La3BiO3 (C2/m) by DFT-PBEsol -> E_form -2.81 eV/atom
Ni2Sn3 (R-3c) by MACE-MPA-0 (machine-learned potential) -> E_form -0.17 eV/atom
HfZr7C4N (R3m) by DFT (r2SCAN) -> E_form -1.04 eV/atom
PbSnSeTe (Pmm2) by DFT (r2SCAN) -> E_form -0.45 eV/atom
FeCo3Ni3 (P63/m) by hybrid DFT (HSE06) (remark: doubtful: it includes the strain energy of another functional's geometry) -> E_form -0.12 eV/atom
SrP3 (C2/m) by DFT-PBEsol -> E_form -0.69 eV/atom
Au3InAl (P21/m) by DFT (LDA) (remark: doubtful: it includes the strain energy of another functional's geometry) -> E_form -0.23 eV/atom
Fe3PdPt3Ni2 (Cm) by DFT (r2SCAN) -> E_form -0.23 eV/atom
TiWCoPtSi4 (Cm) by DFT-PBEsol -> E_form -0.45 eV/atom
Nb2Ni2GeSi (Pmc21) by PET-OMat-S (machine-learned potential) -> E_form -0.61 eV/atom
lithium superoxide (Pbca) by DFT-PBEsol -> E_form -0.96 eV/atom
Ag2AlGaCl2Br6 (P1) by WC (remark: doubtful: it includes the strain energy of another functional's geometry) -> E_form -0.93 eV/atom